Calculated properties

formula & symmetry & functional & result \\
\hline
monoclinic Pd$_{7}$Pt$_{3}$ & C2/m, monoclinic & r²SCAN & absolute local spin moment on Pd including SOC 0.19 μ_B; absolute local spin moment on Pt including SOC 0.21 μ_B; total m$_{s}$ (with SOC) 1.86 μB per formula unit \\
PuSe2Cl4 & P-1 & r2SCAN+rVV10 & absolute local spin moment on Pu including SOC 4.00 μ_B; total m$_{s}$ (with SOC) 4.37 μB per formula unit \\
monoclinic Eu$_{2}$Ta$_{2}$O$_{7}$Cl$_{2}$ & C2/m, monoclinic & r²SCAN & absolute local spin moment on Eu including SOC 5.97 μ_B; total m$_{s}$ (with SOC) 11.95 μB per formula unit \\
ScHf4Co5 & P4/mmm & r²SCAN & absolute local spin moment on Sc including SOC 0.27 μ_B; absolute local spin moment on Hf including SOC 0.20 μ_B; total m$_{s}$ (with SOC) 4.16 μB per formula unit \\
trigonal RbTlRhF6 & P312 & r²SCAN & absolute local spin moment on Rh including SOC 0.36 μ_B \\
HgTi2Br6 & C2/m & r2SCAN+U+rVV10 & absolute local spin moment on Ti including SOC 0.89 μ_B; total m$_{s}$ (with SOC) 2.00 μB per formula unit \\
La2CoIr3Si4 & P-4m2 & r²SCAN & absolute local spin moment on Co including SOC 1.04 μ_B \\
triclinic RbIrH$_{2}$Cl$_{8}$ & P$\bar{1}$, triclinic & r2SCAN+rVV10 & absolute local spin moment on Ir including SOC 0.70 μ_B \\
trigonal Nb$_{3}$Fe$_{8}$Sn & P3m1, trigonal & r²SCAN & absolute local spin moment on Fe including SOC 2.54 μ_B; total m$_{s}$ (with SOC) 17.13 μB per formula unit \\
monoclinic Ba$_{4}$Mn$_{3}$PuO$_{12}$ & C2/m, monoclinic & r2SCAN+U & absolute local spin moment on Mn including SOC 2.56 μ_B; absolute local spin moment on Pu including SOC 3.27 μ_B \\
UCuSn & P63/mmc & r²SCAN & absolute local spin moment on U including SOC 2.54 μ_B \\
tetragonal GdPtSi & I4$_{1}$md, tetragonal & r²SCAN & absolute local spin moment on Gd including SOC 7.06 μ_B \\
monoclinic Pd$_{4}$Pt$_{2}$Au & C2/m, monoclinic & r²SCAN & absolute local spin moment on Pd including SOC 0.00 μ_B; absolute local spin moment on Pt including SOC 0.00 μ_B; total m$_{s}$ (with SOC) 0.00 μB per formula unit \\
tetragonal CmMnPO & P4/nmm, tetragonal & r²SCAN & Cm-site μ$_{spin}$ magnitude (incl. SO coupling) 6.14 μ_B; absolute local spin moment on Mn including SOC 3.61 μ_B \\
rhombohedral Na$_{3}$RhPu$_{3}$S$_{8}$ & R$\bar{3}$m, rhombohedral & r²SCAN & absolute local spin moment on Pu including SOC 4.32 μ_B; total m$_{s}$ (with SOC) 13.57 μB per formula unit \\
orthorhombic Ta$_{5}$V & Cmmm, orthorhombic & r²SCAN & absolute local spin moment on V including SOC 1.53 μ_B \\